## ScRhAu2 [P4/mmm], Mg_Sc, 1 in 8
PBEsol results
substitution energy E_sub: 1.11 eV

## InNbO4 (110) surface [C2/m], 11.1 Å film
r2SCAN results
IP: 7.24 eV

## BaZn2Sb2 (100) surface [P4/nmm], 12.6 Å film
BEEF-vdW results
work function: 3.85 eV

## 2H-BaNiO3 [P63/mmc]
LDA+U results
modulus of rigidity (Hill average): 34.01 GPa
E_Hill: 92.49 GPa
elastic stiffness constant C11: 197.5 GPa
elastic stiffness constant C12: 73.49 GPa
elastic stiffness constant C13: 43.10 GPa
elastic stiffness constant C33: 280.1 GPa

## CoNi2 [I41/amd], (001) surface, 15.5 Å film
r2SCAN results
E_surf: 2.51 J/m^2

## Ni5Ag3 [Cmmm]
N12 results
magnetization M: 0.21 μB/atom

## Sc6O5 [C2/m]
r2SCAN results
a: 5.472 Å
lattice constant b: 9.446 Å
lattice parameter c: 5.460 Å

## TiIrGe [P6_3/mmc], Zr_Ti, 1 in 12
SG4 results
remark: doubtful: it includes the strain energy of another functional's geometry
substitution energy E_sub: -0.04 eV

## Ni3C [P6_322], Pd_Ni, 1 in 18
r2SCAN-L results
remark: doubtful: it includes the strain energy of another functional's geometry
substitution energy E_sub: 0.49 eV

## Zr3TaWC5 [Cm], neutral Ta_Zr (site 3 of 3), 30-atom cell
r2SCAN results
average outward displacement of the defect's nearest neighbors: -0.061 Å
greatest distance moved by any host atom: 0.069 Å

## Cd4Zn2Se5Te [P3m1]
HSE06 results
calculated max. energy gap near EF: 0.756 eV
calculated HOMO-LUMO gap: 0.756 eV

## SrRhAuGa2 (110) surface [P4/nmm], 8.7 Å film
MS-B86bl results
work function: 3.55 eV

## InAl2N2P [Cm], neutral V_N (site 3 of 4), 36-atom cell, from the pure elements
r2SCAN results
formation enthalpy: 3.62 eV

## LiAuC2 [P-6m2], (11-20) surface, 13.1 Å film
r2SCAN results
calculated Eg: 1.31 eV

## WO2 [Fddd]
SOGGA11 results
calculated Eg: 0.00 eV

## ScZrPSe (11-20) surface [R3m], 5.5 Å film
PBEsol results
E_surf: 1.45 J/m^2